With LDA on r2SCAN geometries, we obtain for shear displacement of 1/2[11̄0] across the (111) slip plane in cubic NiSi₂ (nickel disilicide) [Fm3̄m] (cut between adjacent atomic planes with a spacing of 1.55 Å) (remark: not checked against measurements; the true top may lie between two points) an unstable SFE with both in-plane and out-of-plane relaxation of 797 mJ/m².

Calculations on cleavage of fluorine from surface-bound SiF₃CH₃, with SiF₂CH₃ and F both staying adsorbed, on TaSi₂(101̄2) terminated by silicon with RPBE//rev-vdW-DF2 yield an activation energy from the adsorbed reactant of 1.12 eV and an energy of the activated complex relative to the reactant in the gas phase of 1.20 eV.

With rev-vdW-DF2, we obtain for the band of the Ge-H stretch of GeH bonded to two Ge (one mode per cell) at the reacting site after the step GeH3* → GeH* + H2(g) (at two bonded surface atoms (Ge-GeH3 and Ge-H)) on otherwise hydrogen-terminated Ge(110) surface (A_cell = 1.4 nm²) (remark: not checked against measurements; the product may have lower forms) an infrared band strength per cell for out-of-plane polarisation of 4.2 km/mol.

Calculations on an isolated pair of neutral Cl and Ru atoms (lowest electronic state found, relative to the separate atoms) with scalar-relativistic ωB97M-V (remark: not checked against measurements) yield an E_int at R = 1.2 Å of 40.42 eV, an E_int at R = 1.3 Å of 24.92 eV, an E_int at R = 1.4 Å of 14.88 eV, an E_int at R = 1.5 Å of 8.137 eV, an E_int at R = 1.6 Å of 3.528 eV and an E_int at R = 1.8 Å of -1.409 eV.

With r2SCAN+rVV10//rev-vdW-DF2, we obtain for the elementary step acac* → CH₃C(O)CHC(CH₂)O* + H* on the (111) surface of rhodium (acac: acetylacetonate) (remark: the same calculation in rev-vdW-DF2 missed its lab check; the slab's lower magnetic state isn't used) an activation energy from the adsorbed reactant of 0.32 eV.

Calculations on H_i in low-density a-InGaZnO₄ (ρ = 5.24 g/cm³) (charge state +1, H forms a hydroxyl on an O with one Zn (2.12 Å) and two In neighbours (2.25, 2.40 Å), nearest other O 2.13 Å from H) with r²SCAN (remark: a learned potential made the glass; this method's wavenumbers just missed their lab check) yield a harmonic O-H stretching frequency of 3645 cm^-1, a d(O–H) of 0.970 Å and a H Bader charge of 0.59 e.

With scalar-relativistic r2SCAN, we obtain for an isolated W⁰–Os⁰ atom pair (sign convention: + for a positive Os end, state: lowest found) a net electric dipole at a pair distance of 1.6 Å of -0.72 D, a net electric dipole at a pair distance of 1.8 Å of -1.04 D and a net electric dipole at a pair distance of 2 Å of -1.74 D.

Calculations on 3C-SiC:In (F-43m, [In] = 1.5×10²¹ cm⁻³, 3.12% of C sites) (neutral dopants on a regular lattice, r2SCAN cell of the dopant-free crystal, SOC off) with HSE06 on r2SCAN geometries (remark: not checked against measurements) yield an atom-projected weight of In at the conduction band edge EC of 4.7 % and a conduction band edge spin splitting (minority minus majority) of 0.014 eV.

With ωB97M-V/C-PCM//B3LYP-D4, we obtain for the aqueous cleavage of the Ga-O bond of Ga(OH)2(H2O)-OSn(OH)3 (a cluster model of an oxide of In, Ga, Zn or Sn, such as IGZO or ITO) by HF with H3O⁺ (3 further explicit waters, etchant at 1 mol/L, its parts already together, a path on which the metal first binds the new group) (remark: this method missed its lab check; the metal has fewer neighbors than in many solids, so may react far more easily than its film; the metal may hold too few waters; ωB97M-V's barriers on metals are below measured ones; forms with a further bridge, which can be much lower, were left out) a Gibbs free energy barrier at 25 °C (largest rise from the reactants or any preceding minimum) of 26.0 kJ/mol and a common logarithm of the transition-state theory (TST) rate per bond per second with 1 molar pre-associated etchant at 25 °C of 8.2.

With r2SCAN on r2SCAN+rVV10 geometries, we obtain for a surface O atom (bonded to Si, and to Si of the adsorbate; 0.1 Å above the adsorbate-free surface's top heavy atom) beside the adsorbed product of the step O-SiH2(NEt2)* → O-SiH2(NHEt)* + CH2=CH2 (earlier: SiH2(NEt2)2 binds at O-H and loses NEt2 as HNEt2) on hydroxylated α-cristobalite SiO₂(101) (single silanols, 4.9 OH/nm²) (0.61 nm⁻² coverage) (remark: the product may have lower forms) a Bader charge on O in the ground state of -1.63 e and a Bader charge on core-ionised O, counting the hole's positive charge of -0.90 e.

With RPBE, we obtain for Mo ad-cluster of 6 atoms on Co(0001) (minimum-energy configuration found, non-reacted with the surface) (remark: the same calculation in r2SCAN+rVV10 missed its lab check; a larger cell may hold a lower, longer shape; rests on an intact structure that is metastable against reacting with the surface) an energy gain per atom on clustering of isolated adatoms (positive if clustering is favourable) of 1.00 eV, a reaction energy for cluster(N) → cluster(N−1) + isolated adatom, all adsorbed of 1.51 eV, an excess energy per atom relative to the bulk metal of 1.24 eV, an average energy per atom needed to remove all atoms of the cluster from the surface to vacuum as free atoms of 4.41 eV, a splitting energy into 4-atom + 2-atom adsorbed clusters of 1.37 eV and a splitting energy into 3-atom + 3-atom adsorbed clusters of 1.23 eV.

With transition-state theory on RPBE with PBEsol's prefactor, we obtain for a single Ru adatom at an A step (with a square microfacet), with Bi in every third site of its edge, of Ru(0001) (remark: the same calculation in r2SCAN+rVV10 missed its lab check on barriers; the adatom is metastable, as it's lower once it enters or rearranges the surface; functionals disagree on its spin; the added element's arrangement is assumed) a Γ_edge per path for hops along the step foot at 25 °C of 3.2e-13 s⁻¹, a Γ_edge per path for hops along the step foot at 100 °C of 3.8e-08 s⁻¹, a Γ_edge per path for hops along the step foot at 250 °C of 0.024 s⁻¹ and a Γ_edge per path for hops along the step foot at 400 °C of 39 s⁻¹.

With r2SCAN+rVV10, we obtain for the reaction Zr(NMe2)4 → C8H23N4Zr* + H* (by C-H scission, on the surface's metal atoms; Zr(NMe2)4 = tetrakis(dimethylamido)zirconium) at a full inhibitor layer of aniline (bound by aniline → C6H6N* + ½ H2; 4.5 per nm²) on bare TiN(100) (1.78 nm² cell) (remark: not checked against measurements; a higher saddle may lie on the way; an unconfirmed saddle) a transition-state energy relative to the separated reactants of 2.33 eV and a change in transition-state energy on inhibition, inhibited minus uninhibited, most favourable site on each surface of 4.63 eV.

Calculations on the gas-phase dissociative ionization e⁻ + SiF(NMe2)2 → Si(NMe2)2⁺ + F + 2 e⁻ with r2SCAN-D4//ωB97X-D3(BJ) (remark: not checked against measurements) yield a 0 K thermochemical threshold energy of 12.12 eV.

With LAK, we obtain for orthorhombic Ta₅B₆ [Cmmm] (r²SCAN geometry, a < c < b setting) a product of bulk resistivity and electron mean free path for current along a, with constant mean free path of 11.9 ×10⁻¹⁶ Ω m², a ρ₀λ product along b (constant mean free path approximation) of 13.2 ×10⁻¹⁶ Ω m², a ρ₀λ product along c (constant mean free path approximation) of 13.8 ×10⁻¹⁶ Ω m² and a ρ×λ figure of merit (constant mean free path, from the isotropic average of the conductivity tensor) of 12.9 ×10⁻¹⁶ Ω m².

Calculations on a Ga vacancy in zinc-blende gallium phosphide (charge 0, spin 3/2, about Td symmetry, nucleus: Ga with 4 P at 2.36 Å, 4.58 Å from the atom with the most spin, mean of 12 alike) with DD-PBE0 on HSE06 geometries yield a spin-up minus spin-down electron count in the atom's Voronoi cell of -0.001 electrons.

Calculations on an In atom (neighbours O at 2.09, 2.11, 2.17, 2.20 and 2.23 Å; nearest metal In at 3.06 Å; 4.45 Å from the defect) at an O vacancy (charge +1; the missing O was bonded to 2 In and 2 Zn; nearest metals Zn at 2.0 Å, In at 2.1 Å, In at 2.3 Å, Zn at 2.5 Å and In at 3.2 Å) in non-crystalline In–Ga–Zn oxide with [In]:[Ga]:[Zn] = 1:1:2 with r²SCAN (remark: not checked against measurements; a learned potential made the glass; this method's Ga and In couplings were 30 to 70% too small in two measured radicals; the isotropic part lacks core polarization; this form is never the stable one in HSE06) yield a ¹¹⁵In Fermi contact hyperfine coupling of 158 MHz, a ¹¹⁵In hyperfine coupling tensor principal component (smallest in magnitude) of 155 MHz, a ¹¹⁵In HFCC (intermediate-magnitude principal component) of 156 MHz and a principal ¹¹⁵In hyperfine coupling constant of greatest magnitude of 163 MHz.

With r²SCAN, we obtain for Ge (Fd-3m) doped with 0.463 at.% substitutional Sb (2.0×10²⁰ cm⁻³) (periodic neutral impurities, r2SCAN lattice of the undoped host, spin-orbit coupling neglected, conduction band minimum taken at the L point) (remark: the same calculation in HSE06 missed its lab check; the sampled k-points may miss some valleys) an EF − EV of 0.655 eV, a blue shift of the absorption edge of 0.296 eV, an electron optical mass of 0.136 m₀ and an unscreened plasma frequency of 1.43 eV.

Calculations on hydrogen interstitial defect in a-In-Ga-O, In/Ga = 1/5 (sample-averaged value) with HISS + transition-state theory with r2SCAN prefactors (remark: a learned potential made the glass; the activation energy is too high, to judge by measurements) yield a common logarithm of the defect's effective diffusion coefficient in cm² s⁻¹, 100 °C, EF = EC, trapping at charge -1 included of -22.3, a common logarithm of the defect's effective diffusion coefficient in cm² s⁻¹, 200 °C, EF = EC, trapping at charge -1 included of -17.8, a common logarithm of the defect's effective diffusion coefficient in cm² s⁻¹, 300 °C, EF = EC, trapping at charge -1 included of -14.8 and a common logarithm of the defect's effective diffusion coefficient in cm² s⁻¹, 400 °C, EF = EC, trapping at charge -1 included of -12.8.

Calculations on a Si dangling bond (backed by three C) near the interface of SiO2 on the polar faces of 4H-SiC (model 3) (0.6 Å into the 4H-SiC from interface 1, the Si face, (0001), of 4H-SiC against SiO2, total charge 0, reaction: Si• + H2 → Si-H + H) with HSE06 (remark: one path at one site in one model; the released atom ends up bonded, not free; the reactants have a lower arrangement; this method missed its lab check) yield an energy change from the isolated neutral dangling bond and gaseous H₂ to the initial state of 0.27 eV.

Calculations on an In atom (bonded to 6 O at 2.09 to 2.28 Å) in non-crystalline In–Ga–Zn oxide with [In]:[Ga]:[Zn] = 4:2:3 (defect-free, melt-quenched sample 5) with LAK on r2SCAN geometries (remark: such values missed their lab check, which had only other elements; a learned potential made the glass) yield an indium-115 quadrupolar coupling C_Q of 170 MHz.

Calculations on the reactant complex of the gas-phase oxidative addition RhCp(CO) + HCl → RhHCpCl(CO) (S = 0) with ωB97M-V//ωB97X-D3(BJ) (remark: not checked against measurements) yield an enthalpy change from the free reactants at 298 K of -64.1 kJ/mol.

Calculations on CH2CCHCH adsorbed on Ir(111) with optB88-vdW//rev-vdW-DF2 (remark: the same calculation in rev-vdW-DF2 missed its lab check) yield a reaction energy of formation from gaseous CH₄ and gaseous H₂ of 3.22 eV.

Calculations on the reaction SiO* → O* + Si* on Si-terminated tetragonal MoSi2(112) precovered with 14.5 O per nm² (lateral cell area: 1.24 nm²) with rev-vdW-DF2 (remark: not checked against measurements; the surface itself rearranges; the layer rearranges into a higher form than its reference, and a lower one may exist; the layer has a lower arrangement that the search missed; may include a further rebuilding of the surface) yield a ΔrE for separately adsorbed species of 1.03 eV.

With rev-vdW-DF2, we obtain for an ordered monolayer of the phosphonic acid C18H39O3P (R-PO(OH)2 → RPO3H* + H*, R = octadecyl, H* on a surface anion) on bare Cu2O(111) (3.23 molecules per nm², 1 per cell) (remark: not checked against measurements; a non-stoichiometric surface may be more stable; includes a rearrangement of the surface) an energy of reaction per attached molecule starting from the unfunctionalised substrate and the gas (negative if downhill) of -3.54 eV and an area-normalised energy of reaction between the uncoated substrate and the vapour (negative when exothermic) of -11.4 eV/nm².

With harmonic transition-state theory on RPBE//rev-vdW-DF2, we obtain for cleavage of hydrogen from surface-bound SiH₂F, with SiHF and H both staying adsorbed, on NbSi₂(101̄2) terminated by silicon (remark: the surface itself rearranges; further bonds break past the saddle) a log10 of the reverse rate constant in s⁻¹ at 300 °C, per site at unit coverages of 9.8.

Calculations on the reaction Al(CH3CH(CH2)CH3)Cl2* → Al(CH3CH(CH2)CH3)Cl* + Cl* on Al/Ni-terminated NiAl(110) with RPBE//rev-vdW-DF2 (remark: this method puts whole depositions too far uphill) yield a ΔrE for separately adsorbed species of 0.30 eV.

Calculations on the reaction N-H* + PH2(tBu) → N-PH2* + isobutane (PH2(tBu) = (tert-butyl)phosphine) on amorphous Si₃N₄ with surface densities of 4.3 NH₂ and 4.3 NH per nm² (1.16 nm² supercell, gas pressure 10 Pa) with transition-state theory on optB88-vdW//r2SCAN+rVV10 (remark: r2SCAN+rVV10 missed its lab check on sticking probabilities; its edge-sharing tetrahedra may be unusually reactive; one patch of a glass that a learned potential made; the slab has a lower form; with estimated vibrations) yield a log10 of net reaction events per site per second at 150 °C, disregarding competing reactions of -25.9, a log10 of net reaction events per site per second at 250 °C, disregarding competing reactions of -21.1, a log10 of net reaction events per site per second at 350 °C, disregarding competing reactions of -17.8 and a log10 of net reaction events per site per second at 450 °C, disregarding competing reactions of -15.4.

Calculations on the thermal ALD recipe for IrAl with Ir(CH₂CHCH₂)(CO)₃ dosed before Al(CH₃CH(CH₂)CH₃)3 on (110)-oriented, Al/Ir-terminated IrAl (doses: 10 Pa for 2 s then 100 Pa for 10 s, with 5 s purges) with a mean-field microkinetic model on rev-vdW-DF2 (worse than guessing on published processes) (remark: this model missed its lab check; growth from the precursor alone may be false; the model has no sink for the precursor's carbon, so any that stays limits growth; growth, off the film's composition, with solid C favoured; the co-reactant alone keeps depositing its own metal) yield a net Al growth per cycle at 300 °C of 5.3 atoms/nm², a net Ir growth per cycle at 300 °C of 1.0 atoms/nm², a net Al growth per cycle at 400 °C of 14 atoms/nm² and a net Ir growth per cycle at 400 °C of 0.21 atoms/nm².

Calculations on substitutional H on the As site in cubic boron arsenide (1E20 defects/cm3, defect charge -1 e, 1 unpaired e⁻, H relaxed away from the ideal site, free-carrier scattering not included) with r2SCAN + T-matrix and Boltzmann transport (remark: this method missed its lab check on dopants that give free carriers; leaves out scattering by the defect's spin or reorientation) yield a loss of lattice thermal conductivity (LTC) at 300 K of 93 % and an additional thermal resistivity at 300 K of 8.8 m K/kW.

With r2SCAN+rVV10, we obtain for a free-standing (111) slab of monoclinic (P21/c) ZrO₂ with 2 cation layers (bare slab, in-plane cell relaxed, areas from the unrelaxed cell) (remark: not checked against measurements; the film left that phase as it relaxed, and what it became depends on the search) a lower principal in-plane strain from the bulk's lattice (positive if tensile) of -14.05 %, a higher principal in-plane strain from the bulk's lattice (positive if tensile) of -5.04 % and an energy gained by relaxing the in-plane lattice of 367.5 meV per cation.

With r²SCAN, we obtain for substitutional Hf on the Sn site in rutile tin dioxide (neutral charge state) a Hf displacement from the ideal lattice site of 0.00 Å.